Calculated properties

According to PBE+D3, monoclinic SiGeS$_4$ (P2$_1$) has a hole effective mass (harmonic mean over directions) of 1.600 m_0.
According to rev-vdW-DF2, orthorhombic Pb$_4$SSe$_3$ (Pmm2) has a crystal density of 7.952 g/cc, a ⟨d$_{NN}$⟩ of 3.029 angstrom, an a-axis lattice constant of 4.320 angstrom, a b-axis lattice constant of 12.27 angstrom, a length of lattice vector c of 4.325 angstrom and an avg. NN distance at the Pb site (3 neighbors) of 3.038 angstrom.
According to GGA-PBEsol, zinc-blende CdS (F-43m) has an a-axis lattice constant of 5.835 angstrom, a crystal density of 4.831 g/cc, a ⟨d$_{NN}$⟩ of 2.526 angstrom, a min. Cd–1NN distance of 2.526 angstrom and a maximum distance from Cd to its first-shell neighbors of 2.526 angstrom. When it is measured, a = 5.82 Å (cubic, X-ray diffraction) and the density is 4.826 g/cm³ (sphalerite).
At the GGA-PBEsol level, a sheet of VTe2 (on the lattice of MoTe2) (remark: without LO-TO splitting) shows a maximum zone-center phonon frequency (no LO-TO splitting) of 306 cm-1.
According to HSE06@PBE, a sheet of MoSe2 has an ionization energy of 5.41 eV.
At the optB88-vdW level, trigonal HfPtSe$_3$Te (P3m1) (+1% biaxial strain in the (0001) plane) shows a density of states within about 0.2 eV of the Fermi energy of 0.144 states/eV per atom, a strain energy of 2.119 meV per atom and a half-trace of the in-plane stress tensor (compression negative) of 1.302 GPa.
At the PET-OMat-S (machine-learned potential) level, tetragonal SnSiC$_2$ (P$\bar{4}$m2) shows a formation energy per atom of 0.35 eV/atom.
At the GGA-PBE level, tetragonal MoAl$_2$ (P4/mmm) (+1.5% biaxial strain in the (001) plane, other dimensions held) (remark: without LO-TO splitting) shows a maximum zone-center phonon frequency (no LO-TO splitting) of 347 cm-1.
According to EAM (force field), FeCoNiPt (P4/mmm) has a Voigt–Reuss–Hill shear modulus of 49.35 GPa, an E$_{Hill}$ of 135.5 GPa, an elastic stiffness coefficient c$_{11}$ of 250.9 GPa, an elastic stiffness coefficient c$_{12}$ of 140.5 GPa, an elastic stiffness coefficient c$_{13}$ of 170.2 GPa and an elastic stiffness coefficient c$_{33}$ of 174.0 GPa.
At the r²SCAN level, Co2NiSi6 (Immm) (remark: doubtful: it includes the strain energy of another functional's geometry) shows a formation energy per atom of -0.42 eV/atom.
At the PBEsol+U level, tetragonal Ba$_2$SnTiO$_6$ (P4mm) shows a volume of 13.6 Å³/atom.
According to GGA-PBE, orthorhombic TiMoSe$_4$ (Imma) has a calculated band gap E$_g$ of 0.00 eV.
At the MACE-MPA-0 (machine-learned potential) level, tetragonal Ga$_2$AlSb$_3$ (I$\bar{4}$m2) shows a Voigt–Reuss–Hill shear modulus of 25.60 GPa, an E$_{Hill}$ of 65.70 GPa, an elastic stiffness coefficient c$_{11}$ of 91.93 GPa, an elastic stiffness coefficient c$_{12}$ of 20.36 GPa, an elastic stiffness coefficient c$_{13}$ of 39.73 GPa and an elastic stiffness coefficient c$_{33}$ of 71.01 GPa.
According to r²SCAN, trigonal Al$_3$As$_2$Sb (P3m1) (+1.5% biaxial strain in the (10-10) plane) (remark: without LO-TO splitting) has a maximum zone-center phonon frequency (no LO-TO splitting) of 363 cm-1.
According to SevenNet-l3i5 (machine-learned potential), orthorhombic WMoN$_2$ (Pmm2) has a Voigt–Reuss–Hill shear modulus of 84.52 GPa, an E$_{Hill}$ of 234.2 GPa, a Poisson's ratio from the Hill-averaged bulk and shear moduli of 0.385, an isotropic aggregate V$_P$ of 6.069 km s⁻¹, a transverse wave speed c$_T$ in a polycrystalline solid of 2.622 km s⁻¹ and an elastic Debye temperature θ$_D$ of 404.1 K.
According to HSE, a 2D sheet of WMoS$_4$ has a calculated lowest direct bandgap of 2.420 eV.
At the LDA level, monoclinic Nb$_4$AsP$_3$ (C2) (-2% biaxial strain in the (001) plane) shows a half-trace of the in-plane stress tensor (compression negative) of -10.34 GPa.
According to PBE+D3(BJ), monoclinic Al$_2$PCl$_2$Br (P2/m) has a volume of 26.3 Å³/atom.
At the vdW-DF-C09 level, orthorhombic SnBr$_2$ (stannous bromide) (Pnma) shows an average electron effective mass of 0.98 m_0.
At the PBE+D3(BJ) level, rhombohedral Cu$_3$SbTe$_4$ (R3m) (at 1.5 GPa) shows a density of states within about 0.2 eV of the Fermi energy of 0.531 states/eV per atom.
At the PBE+D3(BJ) level, trigonal TiReS$_2$Se$_2$ (P3m1) shows a net magnetic moment μ of 0.07 Bohr magnetons per atom.
At the r²SCAN+rVV10 level, a 2D sheet of CuBr$_2$ (cupric bromide) (remark: doubtful: it relaxed to a cell whose proportions differ from the given one's by over 8%; without LO-TO splitting) shows a maximum zone-center phonon frequency (no LO-TO splitting) of 246 cm-1.
According to AM05, hexagonal Hf$_2$S (dihafnium sulfide) (P6$_3$/mmc) (-0.8% biaxial strain in the (0001) plane) has a density of states within about 0.2 eV of the Fermi energy of 0.438 states/eV per atom.
According to PBE+D3(BJ), WNbS3Se (Pm) has a formation energy per atom of -0.96 eV/atom.
According to PBE+U, orthorhombic RbCoHfF$_7$ (Cmcm) has a net magnetic moment μ of 0.30 Bohr magnetons per atom.
According to MACE-MPA-0 (machine-learned potential), rhombohedral ZrNiSi$_4$ (R$\bar{3}$m) (remark: without LO-TO splitting) has a maximum zone-center phonon frequency (no LO-TO splitting) of 370 cm-1.
At the GGA-PBE level, orthorhombic Nb$_2$Mo$_5$ (Fmmm) (+1% uniaxial strain along [100]) shows a density of states within about 0.2 eV of the Fermi energy of 0.536 states/eV per atom.
According to r²SCAN, hexagonal SnGe$_3$ (P6$_3$mc) (+1% biaxial strain in the (0001) plane, other dimensions held) has a lowest Γ-point phonon frequency excluding acoustic modes (imaginary reported as negative) of 41.91 cm-1.
According to GGA-PBE, PtAuNi2Si2 (P3m1) has a density of states within about 0.2 eV of the Fermi energy of 0.374 states/eV per atom.
At the MACE-MPA-0 (machine-learned potential) level, trigonal Mo$_2$Ru$_2$CN$_3$ (P3m1) shows a formation energy per atom of 0.12 eV/atom.
According to LAK, orthorhombic AgInSTe (I2$_1$2$_1$2$_1$) (remark: doubtful: it includes the strain energy of another functional's geometry) has a formation energy per atom of -0.51 eV/atom.
According to PET-OMat-S (machine-learned potential), Zr2TiMoSi8 (P2) (+1% uniaxial strain along [100]) has a strain energy of 0.995 meV per atom and an axial stress under uniaxial loading (tensile positive) of 2.095 GPa.